GeNi4O8Si (No. 216), biaxial ε∥ = -1.5%, (001) plane by PBE -> net magnetic moment 0.57 μB/atom